Calculated properties

Q: What does TASK give for Si on Hf's site near the interface of monoclinic HfO2(001) on amorphous SiO2 (1.3 Å into the monoclinic HfO2 from interface 1, at a site bonded to 7 O) (remark: one site in one model; a metastable level in HSE06; involves a charge at which the stack's own anions bond to each other; the same calculation in HSE06 missed its lab check)?
A: The trap level E_t(+2/+1) above E_V of monoclinic HfO2 is 0.46 eV.